First-principles data

| Compound | Case | Functional | Remark | Result |
|---|---|---|---|---|
| a-Si3N4 with 4.3 NH2/nm² and 4.3 NH/nm² | reaction N-H* + HfCp2Cl2 → N-Hf(C5H5)2Cl* + HCl (HfCp2Cl2 = dichlorobis(cyclopentadienyl)hafnium), 1.16 nm² cell, gas at 10 Pa | transition-state theory on ωB97M-V//r2SCAN+rVV10 | not checked against measurements; its edge-sharing tetrahedra may be unusually reactive; one patch of a glass that a learned potential made; the adsorbed by-product has given its proton to another atom; the slab has a lower form | Arrhenius activation energy of the gaseous product's desorption step, 250 °C 1.06 eV; lg(k_des/s⁻¹) for gaseous product desorption, T = 250 °C 6.3 |
| amorphous SiO2 with a methylated surface, used as a model of SiOCH, having 2.8 Si-CH3 and 1.4 OH per square nanometer | reaction OH* + toluidine → C7H8N* + H2O (toluidine = p-toluidine), 1.45 nm² cell, gas at 10 Pa | transition-state theory on r2SCAN+rVV10 | not checked against measurements; one patch of a glass that a learned potential made; the slab may have a lower form | Arrhenius activation energy of the gaseous product's desorption step, 250 °C 0.24 eV; log10(ν_des / s⁻¹) of the gaseous product at 250 °C 14.5; lg(k_des/s⁻¹) for gaseous product desorption, T = 250 °C 12.1 |
| a-HfO2 slab with 6.7 surface OH per nm² | reaction [C2H5O]* + HfI4 → I* + [C2H5O]HfI3 at a full inhibitor layer of ethanol (bound by EtOH + OH* → C2H5O* + H2O; 5.9 per nm²), less one molecule per cell,, 1.19 nm² cell, gas at 10 Pa | transition-state theory on HSE06-D3(BJ)//r2SCAN+rVV10 | not checked against measurements; in the adsorbed product the ligand only bridges to the surface; one patch of a glass that a learned potential made; with estimated vibrations | Arrhenius activation energy of the gaseous product's desorption step, 250 °C 1.29 eV; lg(k_des/s⁻¹) for gaseous product desorption, T = 250 °C 7.7 |
| a-Al2O3 slab with 7.2 surface OH per nm² | reaction OH* + Hthd → thd* + H2O (Hthd = 2,2,6,6-tetramethyl-3,5-heptanedione (enol)), 2.22 nm² cell, gas at 10 Pa | transition-state theory on ωB97M-V//r2SCAN+rVV10 | not checked against measurements; one patch of a glass that a learned potential made; the slab has a lower form | Arrhenius activation energy of the gaseous product's desorption step, 250 °C 0.69 eV; lg(k_des/s⁻¹) for gaseous product desorption, T = 250 °C 10.2 |